Computed values

## CuMg3O4 [Pm-3m]
r2SCAN results
maximum local magnetic moment: 0.39 Bohr magnetons
saturation magnetization: 0.00 T
FM stabilisation energy against the most favourable competing order: -8 meV per magnetic atom

## MgCoGe2O6 [C2/c]
r2SCAN+U results
maximum local magnetic moment: 2.61 Bohr magnetons
saturation magnetization: 0.00 T
FM stabilisation energy against the most favourable competing order: -2 meV per magnetic atom